Computed values

compound	space group	theory	remark	energy of mixing from Si and Ge in the I4/mmm structure [meV/atom]
Si3Ge5	Amm2	PBE0	doubtful: it includes the strain energy of another functional's geometry	33.50